Calculated properties

According to r²SCAN+rVV10, the reaction SiH3CH3(g) → SiH2CH3* + H* (dissociative adsorption; SiH2CH3 goes to the Ge atom and H to the Si atom) at the two atoms of one dimer (bare Si and bare Ge) on otherwise H-covered Si(001) with a (2×1) reconstruction (A = 2.36 nm² per surface cell) (remark: not checked against measurements) has an adsorption energy of the reactant before it reacts (negative values mean binding) of -0.53 eV and a reaction energy from separated reactants to product of -2.18 eV.
According to r²SCAN+rVV10, the reaction SiH2Cl2(g) → SiHCl2* + H* (dissociative adsorption) at the two atoms of one dimer (bare Si and bare Si) on clean Si(001)-2×1 with +1.5% in-plane biaxial strain (A = 2.44 nm² per surface cell) (remark: not checked against measurements) has an adsorption energy of the reactant before it reacts (negative values mean binding) of -0.40 eV and a reaction energy from separated reactants to product of -2.42 eV.